{"compound": "Nb4W3Mo4", "system": "(110) film, about 9 Å thick (on the ordered crystal's own axes)", "method": "r2SCAN", "density of states within about 0.2 eV of the Fermi level [states/eV per atom]": 0.707}